a 5-atom Ti cluster on the bare, p(2×2)-reconstructed Si(100) surface with buckled dimers was studied in r2SCAN+rVV10 (remark: this method missed its lab check; reactions weren't searched for, so a lower one may exist), where its energy of the configuration with broken surface bonds relative to the lowest-energy intact one equals -0.64 eV.
a 4-atom W cluster on monolayer WS2 was studied in r2SCAN+rVV10 (remark: this method missed its lab check; reactions weren't searched for, so a lower one may exist), where its energy of the configuration with broken surface bonds relative to the lowest-energy intact one equals -2.76 eV.
Ta cluster with 4 atoms on Ir(111) was studied in r2SCAN+rVV10 (remark: this method missed its lab check; reactions weren't searched for, so a lower one may exist), where its energy of the configuration with broken surface bonds relative to the lowest-energy intact one equals -2.42 eV.
a 5-atom Al cluster on α-cristobalite SiO2(101) with 4.9 F per nm² was studied in r2SCAN+rVV10 (remark: this method missed its lab check; reactions weren't searched for, so a lower one may exist), where its energy of the configuration with broken surface bonds relative to the lowest-energy intact one equals -1.26 eV.
Within r2SCAN+rVV10, a 5-atom Au cluster on Ru(0001), with a full layer of H in fcc hollows (remark: this method missed its lab check; reactions weren't searched for, so a lower one may exist) is found to have an energy of the configuration with broken surface bonds relative to the lowest-energy intact one of -0.40 eV.
molybdenum cluster (n = 3) on a bare NiAl(110) substrate was studied in r2SCAN+rVV10 (remark: this method missed its lab check; reactions weren't searched for, so a lower one may exist), where its energy of the configuration with broken surface bonds relative to the lowest-energy intact one equals -0.46 eV.
a 2-atom Re cluster on monolayer WSe2 was studied in r2SCAN+rVV10 (remark: this method missed its lab check; reactions weren't searched for, so a lower one may exist), where its energy of the configuration with broken surface bonds relative to the lowest-energy intact one equals -3.27 eV.
Within DFT (PBEsol), a cluster of 5 Mo atoms on the clean (100) surface of distorted cubic TaN (remark: a soft, vacancy-free slab, unlike the real crystal; the same calculation in r2SCAN+rVV10 missed its lab check; reactions weren't searched for, so a lower one may exist) is found to have an energy of the configuration with broken surface bonds relative to the lowest-energy intact one of -0.32 eV.